Computed values

1. monoclinic Nb<sub>6</sub>C<sub>5</sub> [C2/m]: PBE density of states within about 0.4 eV of the Fermi level 0.345 states/eV per atom
2. monoclinic Zr<sub>2</sub>Ta<sub>5</sub>C<sub>7</sub> [C2/m], P substitutional on C (P<sub>C</sub>) (site 3 of 4), on 1 of 21 sublattice sites: PBE density of states within about 0.4 eV of the Fermi level 0.300 states/eV per atom
3. cubic Fe<sub>4</sub>AlGaO<sub>8</sub> [F-43m]: PBE+U density of states within about 0.4 eV of the Fermi level 0.302 states/eV per atom, spin polarisation near the Fermi level -100 %, largest spin moment on one atom 4.145 μB, energy of mixing from Fe2AlO4 and Fe2GaO4 in the Fd-3m structure 2.091 meV/atom
4. hexagonal TaNb<sub>2</sub>P<sub>3</sub> [P-6m2], Hf substitutional on Nb (Hf<sub>Nb</sub>), on 1 of 8 sublattice sites: PBE density of states within about 0.4 eV of the Fermi level 0.338 states/eV per atom
5. trigonal VPtS<sub>4</sub> [P-3m1], Sb substitutional on Pt (Sb<sub>Pt</sub>), on 1 of 4 sublattice sites: rSCAN density of states within about 0.4 eV of the Fermi level 0.456 states/eV per atom, spin polarisation near the Fermi level 80.45 %, net spin moment of the cell 5 μB, largest spin moment on one atom 1.433 μB
6. Bi-V: r2SCAN+SOC (remark: doubtful) density of states within about 0.4 eV of the Fermi level 0.614 states/eV per atom
7. trigonal Sn<sub>2</sub>Si<sub>3</sub>Ge<sub>3</sub>C<sub>2</sub> [P3m1]: PBEsol density of states within about 0.4 eV of the Fermi level 0.202 states/eV per atom
8. cubic CoNi<sub>3</sub>Si<sub>8</sub> [Pm-3m], Zn substitutional on Si (Zn<sub>Si</sub>), on 1 of 16 sublattice sites: revPBE density of states within about 0.4 eV of the Fermi level 0.222 states/eV per atom
9. trigonal LiTi<sub>3</sub>S<sub>6</sub> [P-3m1], neutral Ti-on-Li antisite (Ti<sub>Li</sub>), calculated in a cell of 40 atoms: PBE+D3(BJ) density of states within about 0.4 eV of the Fermi level 0.466 states/eV per atom
10. hexagonal WTiSe<sub>2</sub>Te<sub>2</sub> [P-6m2], neutral Se-on-Te antisite (Se<sub>Te</sub>), calculated in a cell of 24 atoms: rev-vdW-DF2 density of states within about 0.4 eV of the Fermi level 0.448 states/eV per atom
11. orthorhombic Ti<sub>3</sub>VSi<sub>4</sub> [Pmmm], Mn substitutional on Ti (Mn<sub>Ti</sub>) (site 2 of 3), 16.7% Mn doping: r2SCAN density of states within about 0.4 eV of the Fermi level 0.597 states/eV per atom, spin polarisation near the Fermi level 5.21 %, largest spin moment on one atom 2.905 μB
12. orthorhombic ordered Sn<sub>0.5</sub>Ge<sub>0.25</sub>Si<sub>0.25</sub> [Pmm2], Sb substitutional on Ge (Sb<sub>Ge</sub>), 12.5% Sb doping: PBE+D3(BJ) density of states within about 0.4 eV of the Fermi level 0.134 states/eV per atom
13. NbRu2Al [Fm-3m]: SCAN density of states within about 0.4 eV of the Fermi level 0.055 states/eV per atom
14. tetragonal KPb [P4/mmm]: PBE density of states within about 0.4 eV of the Fermi level 0.783 states/eV per atom
15. tetragonal SrCu<sub>2</sub>Sb<sub>2</sub> [P4/nmm], neutral Cu vacancy (V<sub>Cu</sub>) (5-fold site), calculated in a cell of 30 atoms: PBEsol density of states within about 0.4 eV of the Fermi level 0.316 states/eV per atom
16. Sb4As3Br3 [P-1], Cl substituting for Br (next to 6 Sb), 1 in 9: LDA density of states within about 0.4 eV of the Fermi level 0.207 states/eV per atom
17. orthorhombic ordered Sn<sub>0.25</sub>Si<sub>0.25</sub>Ge<sub>0.5</sub> [Pmn2<sub>1</sub>], Ga substitutional on Sn (Ga<sub>Sn</sub>), on 1 of 8 sublattice sites: LDA density of states within about 0.4 eV of the Fermi level 0.097 states/eV per atom
18. PtPdSi2 [Pmn21]: WC density of states within about 0.4 eV of the Fermi level 0.269 states/eV per atom
19. L12 Cu<sub>3</sub>Au [Pm-3m], neutral Cu-on-Au antisite (Cu<sub>Au</sub>), calculated in a cell of 32 atoms: PBE density of states within about 0.4 eV of the Fermi level 0.311 states/eV per atom
20. hexagonal Ti<sub>6</sub>AlSiC<sub>4</sub> [P-6m2], neutral Al vacancy (V<sub>Al</sub>), calculated in a cell of 48 atoms: r2SCAN density of states within about 0.4 eV of the Fermi level 0.378 states/eV per atom
21. MoN [P63/mmc]: PBE density of states within about 0.4 eV of the Fermi level 0.424 states/eV per atom
22. rhombohedral ordered Sn<sub>0.125</sub>Ge<sub>0.875</sub> [R3m]: GFN1-xTB (tight binding) density of states within about 0.4 eV of the Fermi level 0.088 states/eV per atom
23. CaAg [R-3m]: r2SCAN density of states within about 0.4 eV of the Fermi level 0.657 states/eV per atom, shear modulus (Hill average) 16.71 GPa, Young's modulus (Hill average) 43.99 GPa, Poisson's ratio (Hill average) 0.316, longitudinal speed of sound in a polycrystal 3.560 km/s, transverse speed of sound in a polycrystal 1.845 km/s
24. orthorhombic ordered TaAs<sub>0.5</sub>P<sub>0.5</sub> [Imm2], Si substitutional on P (Si<sub>P</sub>), biaxial ε<sub>∥</sub> = -1% on (001) ≡ {001}_tet, 20% Si: PBE density of states within about 0.4 eV of the Fermi level 0.261 states/eV per atom